Simulation summary

[an optimally tuned hybrid (PBE-based)] As3O6Sb (#4): tuned share of exact exchange at short range = 25.7 %, spread of the Wannier function that it's tuned on = 0.92 Å²
[an optimally tuned hybrid (PBE-based)] ordered Sr0.5Ca0.5O (#166): tuned share of exact exchange at short range = 27.5 %, spread of the Wannier function that it's tuned on = 1.25 Å²
[an optimally tuned hybrid (PBE-based)] rock-salt calcium telluride (#225): tuned share of exact exchange at short range = 39.8 %, spread of the Wannier function that it's tuned on = 2.99 Å²
[an optimally tuned hybrid (PBE-based)] scandium tantalate (#14): tuned share of exact exchange at short range = 25.6 %, spread of the Wannier function that it's tuned on = 1.10 Å²
[an optimally tuned hybrid (PBE-based)] GeHg2Se4 (#121): tuned share of exact exchange at short range = 26.6 %, spread of the Wannier function that it's tuned on = 2.71 Å²
[an optimally tuned hybrid (PBE-based)] alpha-strontium cyanamide: tuned share of exact exchange at short range = 36.7 %, spread of the Wannier function that it's tuned on = 2.95 Å²
[an optimally tuned hybrid (PBE-based)] AlAs2GaGeSi (#156): tuned share of exact exchange at short range = 26.5 %, spread of the Wannier function that it's tuned on = 4.21 Å²
[an optimally tuned hybrid (PBE-based)] WSe2 (P63mc): tuned share of exact exchange at short range = 10.1 %, spread of the Wannier function that it's tuned on = 4.41 Å²
[an optimally tuned hybrid (PBE-based)] ordered Cd0.2Zn0.8O (#82): tuned share of exact exchange at short range = 25.2 %, spread of the Wannier function that it's tuned on = 1.50 Å²
[an optimally tuned hybrid (PBE-based)] CuLuTe4Zn2 (#160): tuned share of exact exchange at short range = 38.7 %, spread of the Wannier function that it's tuned on = 3.21 Å²
[an optimally tuned hybrid (PBE-based)] ordered Ga0.75Al0.25N (#31): tuned share of exact exchange at short range = 24.0 %, spread of the Wannier function that it's tuned on = 1.74 Å²